When Sc2SiGeS6 in R3 (on the lattice of Sc2SiGeSe6) is calculated with r²SCAN+D3(BJ), the mean nearest-neighbour distance is 2.301 Å and the mean first-shell distance ⟨R⟩ for the S site is 2.217 Å.
When Al3N2As in P3m1 (on the lattice of Al3N2P) is calculated with r²SCAN, the mean nearest-neighbour distance is 1.958 Å and the average nearest-neighbor distance at the 4-coordinate As site is 2.304 Å.
We ran r²SCAN on AlGa5PSb5 in P3m1 (on the lattice of Ga5AlPAs5) and found that its mean nearest-neighbour distance is 2.416 Å and its average nearest-neighbor distance at the 4-coordinate Sb site is 2.465 Å.
We ran GGA-PBEsol on SrLaZnNbO6 in P1 (on the lattice of BaLaZnNbO6) and found that its mean nearest-neighbour distance is 2.087 Å and its average nearest-neighbor distance at the 12-coordinate Sr site is 2.868 Å.
When ScSrNaF6 in P312 is calculated with HSE06 (remark: doubtful: two programs disagree under PBEsol), the mean nearest-neighbour distance is 2.099 Å and the average nearest-neighbor distance at the 6-coordinate Sc site is 2.022 Å.
When AlInSe2 in P-1 (on the lattice of InAlS2) is calculated with GGA-PBEsol, the mean nearest-neighbour distance is 2.538 Å and the average nearest-neighbor distance at the 2-coordinate Se site is 2.390 Å.
We ran r²SCAN on CsF2 in I4/mmm (+5.4% shear strain between [110] and [001]) and found that its mean nearest-neighbour distance is 2.233 Å, its shortest Cs–neighbor distance in the first coordination shell is 2.634 Å and its maximum distance from Cs to its first-shell neighbors is 2.634 Å.
When Zr2Mg3 in R-3m (+3% biaxial strain in the (0001) plane, other dimensions held) is calculated with r²SCAN, the mean nearest-neighbour distance is 3.178 Å, the shortest Mg–neighbor distance in the first coordination shell is 3.239 Å and the maximum distance from Mg to its first-shell neighbors is 3.323 Å.
We ran r²SCAN on hexagonal Mn3Ge in P63/mmc (-2.25% uniaxial strain along [0001], other dimensions held) and found that its mean nearest-neighbour distance is 2.646 Å, its shortest Mn–neighbor distance in the first coordination shell is 2.646 Å and its maximum distance from Mn to its first-shell neighbors is 2.764 Å.
We ran r²SCAN+D3(BJ) on ZnAsS3 in C2/m (on the lattice of ZnPS3) and found that its mean nearest-neighbour distance is 2.219 Å and its average nearest-neighbor distance at the 4-coordinate As site is 2.206 Å.
We ran r²SCAN on anatase (titanium dioxide) (+2% biaxial strain in the (100) plane, other dimensions held) and found that its mean nearest-neighbour distance is 1.957 Å, its shortest Ti–neighbor distance in the first coordination shell is 1.947 Å and its maximum distance from Ti to its first-shell neighbors is 2.029 Å.
We ran HSE06+D3 on SrOCl in C2/m (on the lattice of CaOCl) and found that its mean nearest-neighbour distance is 2.242 Å and its average nearest-neighbor distance at the 7-coordinate Sr site is 2.630 Å.
When AgSrO2 in P4/mmm (+1.6% uniaxial strain along [001], other dimensions held) is calculated with r²SCAN, the mean nearest-neighbour distance is 2.251 Å, the shortest Sr–neighbor distance in the first coordination shell is 2.706 Å and the maximum distance from Sr to its first-shell neighbors is 2.706 Å.
We ran HSE06 on CdZnS2 in Pmn21 (on the lattice of HgZnS2) and found that its mean nearest-neighbour distance is 2.400 Å and its average nearest-neighbor distance at the 4-coordinate Cd site is 2.539 Å.
We ran GGA-PBEsol on Ba2YSbO6 in R-3 (on the lattice of Ba2BiSbO6) and found that its mean nearest-neighbour distance is 2.234 Å and its average nearest-neighbor distance at the 6-coordinate Y site is 2.250 Å.
We ran GGA-PBEsol on GaRe5 in Cmmm (on the lattice of Mn5Ga) and found that its mean nearest-neighbour distance is 2.427 Å and its mean first-shell distance ⟨R⟩ for the Re site is 2.576 Å.
When Lu2Hf2O5Se2 in I4/mmm (on the lattice of La2Hf2O5Se2) is calculated with r²SCAN, the mean nearest-neighbour distance is 2.300 Å and the average nearest-neighbor distance at the 4-coordinate Lu site is 2.502 Å.
We ran r²SCAN+D3(BJ) on Zr2SSeTe2 in P3m1 (+1.6% uniaxial strain along [11-20], other dimensions held) and found that its mean nearest-neighbour distance is 2.777 Å, its shortest S–neighbor distance in the first coordination shell is 2.619 Å and its maximum distance from S to its first-shell neighbors is 2.627 Å.
We ran r²SCAN on CdBeO2 in I-42d (+2% uniaxial strain along [100], other dimensions held) and found that its mean nearest-neighbour distance is 1.815 Å, its shortest Cd–neighbor distance in the first coordination shell is 2.237 Å and its maximum distance from Cd to its first-shell neighbors is 2.248 Å.
We ran r²SCAN on Fe4Ir in I4/m (+3% uniaxial strain along [110], other dimensions held) and found that its mean nearest-neighbour distance is 2.524 Å, its shortest Fe–neighbor distance in the first coordination shell is 2.513 Å and its maximum distance from Fe to its first-shell neighbors is 3.057 Å.
When Al3In2PAs4 in I-4m2 (+1.2% shear strain between [001] and [100]) is calculated with r²SCAN, the mean nearest-neighbour distance is 2.478 Å, the shortest In–neighbor distance in the first coordination shell is 2.606 Å and the maximum distance from In to its first-shell neighbors is 2.619 Å.
We ran r²SCAN on Al5In2N4As3 in Cm (on the lattice of In2Ga5N4As3) and found that its mean nearest-neighbour distance is 2.081 Å and its mean first-shell distance ⟨R⟩ for the Al site is 1.991 Å.
We ran r²SCAN on cadmium metagermanate (CdGeO3) in R-3 (on the lattice of ZnGeO3) and found that its mean nearest-neighbour distance is 1.877 Å and its average nearest-neighbor distance at the 3-coordinate Cd site is 2.091 Å.
We ran r²SCAN on vanadium diboride (VB2) in R-3m (on the lattice of WB2) and found that its mean nearest-neighbour distance is 1.955 Å and its average nearest-neighbor distance at the 8-coordinate V site is 2.312 Å.